PBEsol (partly with r2SCAN force constants) + T-matrix and Boltzmann transport run on rhombohedral ZnInGaO4 (indium gallium zinc oxide) (R3m), Nb_In, ordered host, defect charge +2, defect density 1E20/cm³, carrier scattering of phonons omitted, direction-averaged (remark: the same calculation in r2SCAN missed its lab check on dopants that give free carriers; the defect's scattering is probably a little low; the change in the bonds probably reaches beyond the atoms calculated; the real, disordered material conducts heat much less well) finished: lattice thermal conductivity κ_L at 200 K = 29.9 W/m-K, lattice thermal conductivity κ_L at 400 K = 13.7 W/m-K, lattice thermal conductivity κ_L at 600 K = 8.92 W/m-K
transition-state theory on r2SCAN+rVV10 run on amorphous SiOₓ with x = 1.75 (modelled as Si40O70), reaction Si-O + HF → Si-F + H-O of one molecule with one Si-O bond, at one 1.62 Å bond picked as typical, with the attacked Si bonded to 4 O, and the leaving O to 2 Si at an angle of 135° to the bond (remark: not checked against measurements; the glass is a bond-switching model; the attacked bond doesn't fully break; a higher saddle may lie on the way; no tunnelling or back reaction) finished: log10 of the pre-exponential factor in s⁻¹ at 900 °C, including the zero-point contribution = 11.7
PBE0-D3(BJ)//ωB97X-D3(BJ) run on the gas-phase dissociation Fe(OH)2 → Fe(OH) + OH (remark: not checked against measurements; a ground state's spin is unsure) finished: bond cleavage energy at 0 K = 4.44 eV
r2SCAN+rVV10 run on amorphous AlOF model, reaction AlBr2* + F* + SiBr4(g) → AlBr3* + SiFBr3(g) at a top Al atom (originally bonded to 4 F and 2 O), reconstructed surface, 1.39 nm² cell (remark: not checked against measurements; a state may be metastable; one site of one small amorphous model) finished: reaction energy of the ligand uptake step = 0.46 eV